Computed values

Task: estimate the optB88-vdW result for a neutral Te vacancy (next to 3 Ta) in ZrTaS2Te2 in P3m1 (24-atom cell, from the pure elements) (remark: doubtful: it includes the strain energy of another functional's geometry).
Answer: defect formation energy 1.68 eV

Q: What does SevenNet-l3i5 (machine-learned potential) give for a neutral P antisite on the Ga site in GaAlPSb in #115 (pure-element reservoirs, 32-atom supercell)?
A: The defect formation energy is 1.57 eV.

Task: estimate the rSCAN result for a neutral Ni-on-Ru antisite in RuNiCuAl3 in P3m1 (36-atom cell, from the pure elements) (remark: doubtful: it includes the strain energy of another functional's geometry).
Answer: defect formation energy -0.09 eV

Q: What does MACE-MPA-0 (machine-learned potential) give for a neutral vanadium monovacancy (6-fold site) in V3Ni4Si4 in #71 (pure-element reservoirs, 33-atom supercell)?
A: The defect formation energy is 1.70 eV.

Task: estimate the HSE06 result for a neutral Bi self-interstitial in Pd8In2Bi in #123 (pure-element reservoirs, 33-atom supercell) (remark: doubtful: it includes the strain energy of another functional's geometry).
Answer: defect formation energy 1.41 eV

Task: estimate the r2SCAN result for a neutral Co vacancy in SrCo2Ga2 in I4/mmm (25-atom cell, from the pure elements).
Answer: defect formation energy 0.16 eV

Task: estimate the SevenNet-0 (machine-learned potential) result for a neutral Ni monovacancy (site 2 of 3) in Y2Ni4AuAs3 in #115 (pure-element reservoirs, 30-atom supercell).
Answer: defect formation energy 0.62 eV

Q: What does MS-B86bl give for a neutral W monovacancy (8-fold site) in TaW2MoAs6 in #8 (pure-element reservoirs, 30-atom supercell) (remark: doubtful: it includes the strain energy of another functional's geometry)?
A: The defect formation energy is 2.08 eV.